Within r2SCAN+rVV10, Ni_4 cluster on the clean distorted cubic TaN(100) surface (unreacted with the surface) (remark: this method missed its lab check; a much lower form may have been missed; the slab's magnetism may be an artefact; the heaped form may be barely stable, or a saddle; a soft, vacancy-free slab, unlike the real crystal; the flat form isn't level) is found to have an energy of the heaped or upright form less the flat-lying form of 1.04 eV. a supported Mg_6 cluster on a graphene sheet (unreacted with the surface) was studied in rev-vdW-DF2 (remark: the same calculation in r2SCAN+rVV10 missed its lab check; a larger cell may hold a lower, longer shape; the flat form may be barely stable, or a saddle), where its energy of the heaped or upright form less the flat-lying form equals -0.18 eV. Au_5 cluster supported on a MoS2 monolayer (unreacted with the surface) was studied in rev-vdW-DF2 (remark: the same calculation in r2SCAN+rVV10 missed its lab check; the flat form isn't level), where its energy of the heaped or upright form less the flat-lying form equals -0.30 eV. Within GGA-PBEsol, the clean GaN(10-10) surface with an adsorbed Ta_3 cluster (unreacted with the surface) (remark: the same calculation in r2SCAN+rVV10 missed its lab check; rests on an intact structure that is metastable against reacting with the surface; the flat form isn't level) is found to have an energy of the heaped or upright form less the flat-lying form of 1.85 eV. a 3-atom Mo cluster on α-cristobalite SiO2(101) with 4.9 Cl per nm² (unreacted with the surface) was studied in r2SCAN+rVV10 (remark: this method missed its lab check; rests on an intact structure that is metastable against reacting with the surface; the flat form isn't level), where its energy of the heaped or upright form less the flat-lying form equals -0.05 eV. Within r2SCAN+rVV10, the clean TiN(100) surface with an adsorbed Mn_4 cluster (unreacted with the surface) (remark: this method missed its lab check) is found to have an energy of the heaped or upright form less the flat-lying form of 0.57 eV. the α-Al2O3(0001)-supported W_3 cluster (bare support) (unreacted with the surface) was studied in rev-vdW-DF2 (remark: the same calculation in r2SCAN+rVV10 missed its lab check; the flat form isn't level), where its energy of the heaped or upright form less the flat-lying form equals 0.18 eV. 5-atom In cluster on the Ru(0001) surface (unreacted with the surface) was studied in GGA-PBEsol (remark: the same calculation in r2SCAN+rVV10 missed its lab check; a larger cell may hold a lower, longer shape; the heaped form may be barely stable, or a saddle), where its energy of the heaped or upright form less the flat-lying form equals 0.85 eV. Within RPBE, Pt_2 adsorbed on pristine β-Mo2N(001) (unreacted with the surface) (remark: the same calculation in r2SCAN+rVV10 missed its lab check; rests on an intact structure that is metastable against reacting with the surface; the flat form may be barely stable, or a saddle) is found to have an energy of the heaped or upright form less the flat-lying form of 0.69 eV. Within HSE06+D3(BJ)//r2SCAN+rVV10, Sn_6 cluster supported on a WSe2 monolayer (unreacted with the surface) (remark: the same calculation in r2SCAN+rVV10 missed its lab check; the flat form isn't level) is found to have an energy of the heaped or upright form less the flat-lying form of -0.63 eV. Within HSE06+D3(BJ)//r2SCAN+rVV10, the clean MgO(100) surface with an adsorbed Ta_6 cluster (unreacted with the surface) (remark: the same calculation in r2SCAN+rVV10 missed its lab check; the flat form isn't level) is found to have an energy of the heaped or upright form less the flat-lying form of -1.63 eV. a 6-atom W cluster on bare wurtzite ZnO(10-10) (unreacted with the surface) was studied in rev-vdW-DF2 (remark: the same calculation in r2SCAN+rVV10 missed its lab check; a larger cell may hold a lower, longer shape; rests on an intact structure that is metastable against reacting with the surface; the flat form isn't level), where its energy of the heaped or upright form less the flat-lying form equals -1.45 eV. Within r2SCAN+rVV10, a 5-atom In cluster on bare tetragonal W2N(001), of the β-Mo2N type (unreacted with the surface) (remark: this method missed its lab check; the program warned about an electronic state; the slab's magnetism may be an artefact; the surface is metastable, as it has a lower form) is found to have an energy of the heaped or upright form less the flat-lying form of 0.77 eV. Within r2SCAN+rVV10, 6-atom Pd cluster on the Cu(100) surface (unreacted with the surface) (remark: this method missed its lab check; a larger cell may hold a lower, longer shape) is found to have an energy of the heaped or upright form less the flat-lying form of 1.14 eV. Within r2SCAN+rVV10, a 6-atom Ir cluster on bare TiC(100) (unreacted with the surface) (remark: this method missed its lab check; a larger cell may hold a lower, longer shape) is found to have an energy of the heaped or upright form less the flat-lying form of 0.98 eV. Within GGA-PBEsol, Au_3 adsorbed on pristine β-Si3N4(0001) (unreacted with the surface) (remark: the same calculation in r2SCAN+rVV10 missed its lab check; the surface is metastable, as it has a lower form; the flat form isn't level) is found to have an energy of the heaped or upright form less the flat-lying form of 0.80 eV. a 4-atom Rh cluster on bare ZrN(100) (unreacted with the surface) was studied in r2SCAN+rVV10 (remark: this method missed its lab check), where its energy of the heaped or upright form less the flat-lying form equals -0.03 eV. a 6-atom Mo cluster on bare rutile TiO2(110) (unreacted with the surface) was studied in GGA-PBEsol (remark: the same calculation in r2SCAN+rVV10 missed its lab check; depends on the slab's thickness), where its energy of the heaped or upright form less the flat-lying form equals -1.32 eV. Within r2SCAN+rVV10, the clean RuAl(110) surface with an adsorbed Rh_5 cluster (unreacted with the surface) (remark: this method missed its lab check; a larger cell may hold a lower, longer shape; the program warned about an electronic state; the slab's magnetism may be an artefact) is found to have an energy of the heaped or upright form less the flat-lying form of 1.15 eV. Within rev-vdW-DF2, a 5-atom Mo cluster on bare α-MoO3(010) (unreacted with the surface) (remark: the same calculation in r2SCAN+rVV10 missed its lab check; an atom lies within the surface; a larger cell may hold a lower, longer shape) is found to have an energy of the heaped or upright form less the flat-lying form of -0.68 eV. Within GGA-PBEsol, Sb_3 cluster supported on a WS2 monolayer (unreacted with the surface) (remark: the same calculation in r2SCAN+rVV10 missed its lab check; a much lower form may have been missed; the heaped form may be barely stable, or a saddle) is found to have an energy of the heaped or upright form less the flat-lying form of 1.22 eV. Within r2SCAN+rVV10, Ta_2 on clean monoclinic HfO2(-111) (unreacted with the surface) (remark: this method missed its lab check; rests on an intact structure that is metastable against reacting with the surface; the heaped form may be barely stable, or a saddle) is found to have an energy of the heaped or upright form less the flat-lying form of 2.79 eV. Within HSE06+D3(BJ)//r2SCAN+rVV10, Co_2 supported on non-terminated Si(100) with a p(2×2) buckled-dimer structure (unreacted with the surface) (remark: the same calculation in r2SCAN+rVV10 missed its lab check; an atom lies within the surface; the program warned about an electronic state; the flat form isn't level) is found to have an energy of the heaped or upright form less the flat-lying form of -0.31 eV. Within RPBE, a 4-atom Ni cluster on bare NiAl(110) (unreacted with the surface) (remark: the same calculation in r2SCAN+rVV10 missed its lab check; a larger cell may hold a lower, longer shape) is found to have an energy of the heaped or upright form less the flat-lying form of 0.57 eV. Within RPBE, adsorbed Ir cluster of size n = 3 on Ir(111) (unreacted with the surface) (remark: the same calculation in r2SCAN+rVV10 missed its lab check) is found to have an energy of the heaped or upright form less the flat-lying form of 1.14 eV. Within GGA-PBEsol, the clean AlN(10-10) surface with an adsorbed Pt_2 cluster (unreacted with the surface) (remark: the same calculation in r2SCAN+rVV10 missed its lab check) is found to have an energy of the heaped or upright form less the flat-lying form of 1.91 eV. 5-atom Pt cluster on the Co(0001) surface (unreacted with the surface) was studied in RPBE (remark: the same calculation in r2SCAN+rVV10 missed its lab check; a larger cell may hold a lower, longer shape), where its energy of the heaped or upright form less the flat-lying form equals 1.07 eV. Within GGA-PBEsol, 6-atom W cluster on the Ag(111) surface (unreacted with the surface) (remark: the same calculation in r2SCAN+rVV10 missed its lab check; rests on an intact structure that is metastable against reacting with the surface) is found to have an energy of the heaped or upright form less the flat-lying form of -0.95 eV. a cluster of 5 Co atoms on a single layer of 1T-PtSe2 (unreacted with the surface) was studied in GGA-PBEsol (remark: the same calculation in r2SCAN+rVV10 missed its lab check; rests on an intact structure that is metastable against reacting with the surface; the program warned about an electronic state; the flat form isn't level), where its energy of the heaped or upright form less the flat-lying form equals 0.15 eV. the clean TaC(100) surface with an adsorbed Ag_2 cluster (unreacted with the surface) was studied in RPBE (remark: the same calculation in r2SCAN+rVV10 missed its lab check), where its energy of the heaped or upright form less the flat-lying form equals 0.20 eV. Sb 6-mer on monolayer hexagonal BN (unreacted with the surface) was studied in rev-vdW-DF2 (remark: the same calculation in r2SCAN+rVV10 missed its lab check), where its energy of the heaped or upright form less the flat-lying form equals -1.94 eV.